Computed values

Crystal & Symmetry & System & Method & Remark & Result \\
\hline
RuPS & P21/c & Te substituting for S, 1 in 12 & hybrid DFT (HSE06) & - & a-axis length 5.733 Å; length of lattice vector b 5.783 Å; lattice parameter c 5.812 Å; avg. dopant–NN distance (4 neighbors) 2.447 Å; lattice volume change on a per-atom basis 2.007 % \\
trigonal intermetallic Ni$_2$In$_2$Bi & P3m1 & - & DFT (r2SCAN) & without LO-TO splitting & highest-frequency Γ mode without LO–TO splitting 202 cm-1 \\
tetragonal ordered Ga$_{0.25}$Al$_{0.75}$P$_{0.5}$As$_{0.5}$ & P$\bar{4}$m2 & neutral Al antisite on the As site, 32-atom simulation cell, with respect to the elemental phases & PET-OMat-S+D3(BJ) (machine-learned potential) & - & energy of formation 3.57 eV \\
Ti3FeRh2 & P4/mmm & (110) surface, 8.2 Å film & DFT-PBEsol & - & surface energy γ 2.32 J/m^2 \\
monoclinic intermetallic Y$_4$RuIr & C2/c & Ir-site Pd, 1-in-4 replacement & DFT-PBEsol & - & near-Fermi-level density of states (DOS, window half-width ≈ 0.4 eV) 0.867 states/eV per atom \\
monoclinic intermetallic Mg$_2$Au$_4$Sn & C2/m & Au-site Ga (next to 8 Au and 6 Mg), 1-in-24 replacement & DFT (r2SCAN) & doubtful: it includes the strain energy of another functional's geometry & substitution energy -0.28 eV \\
hexagonal intermetallic Ca$_3$PtAl$_3$Sn$_2$ & P$\bar{6}$2m & - & PET-MAD-S 1.6 (machine-learned potential) & - & min. optical phonon freq. at Γ (imag. as negative) 79.67 cm-1 \\
tetragonal intermetallic ScPd$_4$Au$_3$ & I4/mmm & - & HISS & - & near-Fermi-level density of states (DOS, window half-width ≈ 0.2 eV) 0.237 states/eV per atom \\
CaMg2Cu2 & I4/mmm & neutral Cu interstitial, 25-atom cell & hybrid DFT (HSE06) & - & near-Fermi-level density of states (DOS, window half-width ≈ 0.4 eV) 0.383 states/eV per atom \\
tetragonal intermetallic Mg$_4$PdAl & I422 & (100)-oriented surface, d$_{slab}$ = 10.1 Å & MACE-MPA-0 (machine-learned potential) & - & surface energy γ 0.87 J/m^2 \\
tetragonal intermetallic TiGaAl & I4$_1$/amd & neutral Ti antisite on the Ga site, 24-atom simulation cell, with respect to the elemental phases & AM05 & doubtful: it includes the strain energy of another functional's geometry & energy of formation 0.51 eV \\
Hf2ZrNbS8 & Pm & sheet, 2 layers & rVV10 & - & near-Fermi-level density of states (DOS, window half-width ≈ 0.2 eV) 0.368 states/eV per atom \\
iron (Fe) & - & (0001) surface slab, ca. 8 Å thick, outermost iron exchanged for silver & DFT-PBEsol & - & vertical height h between the lowest and highest atoms 6.694 Å; shortest interatomic distance between a substituted site and the remainder of the film 2.813 Å \\
cubic perovskite BaMoO$_3$ & - & Mo-site Ag, 1-in-8 replacement & AM05 & doubtful: it includes the strain energy of another functional's geometry & substitution energy 4.34 eV \\
titanium digermanide (TiGe$_2$) & - & (0001) surface slab, ~11 Å thick & DFT-PBEsol & - & a-axis length 4.881 Å; length of lattice vector b 8.453 Å; average nearest-neighbor distance ⟨d$_{NN}$⟩ 2.635 Å; vertical height h between the lowest and highest atoms 9.097 Å \\
TiTa2NbC4 & P4/mmm & (110) surface, 6.6 Å film & hybrid DFT (HSE06) & doubtful: it includes the strain energy of another functional's geometry & surface energy γ 1.64 J/m^2 \\